crystal; symmetry; system; theory; result
RhLi8O6; R-3, no. 148; -; r2SCAN meta-GGA; volume 8.3 Å³/atom
Ga2CaS4; Fddd, no. 70; -; r²SCANh; formation energy -1.35 eV/atom
Ga3MgPr; Cmcm, no. 63; -; r2SCAN meta-GGA; formation energy -0.55 eV/atom
PdCs2C2; P-3m1, no. 164; -; HSE06 hybrid DFT; computed band gap 2.59 eV
Ba3OTe2; P4/nmm, no. 129; wavelength: 248, thickness: 2000, diameter: 80, bias: 5, gap: HSE06, bands: semilocal; HSE06, with r²SCAN's spin-orbit correction; computed band gap in the photodiode 1.21 eV
melilite-type Be2La2GeO7; -; -; Boltzmann equation in r²SCAN; "share of the lattice thermal conductivity that is tunnelling between modes at 300 K by the Boltzmann equation in r2SCAN 5.87 %; ratio of the lattice thermal conductivity in r2SCAN at 300 K in the best direction to that in the worst 1.05; lattice thermal conductivity in r2SCAN at 300 K in the worst direction 6.72 W/(m K); mean width of the phonons, as a share of their frequency, in r2SCAN at 300 K 2.0 %; mean lattice thermal conductivity at 300 K by the Boltzmann equation in r2SCAN 6.83 W/(m K)"
HfBaN2; P4/nmm, no. 129; -; r2SCAN meta-GGA; formation energy -1.57 eV/atom
BaSi2O5; C2/c, no. 15; -; r²SCAN0; "electronic permittivity 2.49; lowest optical vibration at Γ 39 cm⁻¹; highest vibration at Γ, with the longitudinal shift 1219 cm⁻¹"
YRhGa3Ge; Cmcm; (112) surface; r2SCAN meta-GGA; surface energy 1.03 J/m2
Ga4RhNi3; P4/mmm, no. 123; -; DFT (PBEsol); bulk modulus 185 GPa
Li2SiS3 (010) surface; Cmc21, no. 36; -; r2SCAN meta-GGA; surface energy 0.39 J/m2
Zn2SnO4; Pnma; (011) surface; r2SCAN meta-GGA; surface energy 0.78 J/m2
GaMg2PN4; Pmn21, no. 31; -; TASK; computed excess of the least direct gap over the band gap in TASK 0.00 eV
Pd3Sm2Si5; Ibam, no. 72; -; r2SCAN meta-GGA; formation energy -0.86 eV/atom
In2Zn5Te8; I-4m2, no. 119; -; HSE06 with spin-orbit coupling where it matters, at 300 K; density-of-states mass of the electrons in HSE06 0.18 mₑ
Au3Pd4; R-3m, no. 166; -; r²SCAN, with independent particles; "film's extinction coefficient k at 365 nm 2.55; film's refractive index n at 365 nm 1.49"